DFT results

A surface Ti atom (bonded to 8 Si, and to C of the adsorbate; 0.1 Å above the adsorbate-free surface's top heavy atom) beside intact adsorbed MgCp2 on clean (001)-oriented C54 TiSi2 surface (0.64 nm⁻² coverage) was studied in PBEsol ΔSCF on r2SCAN+rVV10 geometries (remark: its lab check passed, but had no case like this; the thin slab distorts; the surface is metastable, as it has a lower form; partly dissociated, with a bond stretched by over 18%), where its core-level Ti 2p3/2 binding-energy shift (relative to the substrate's own line) equals 0.67 eV.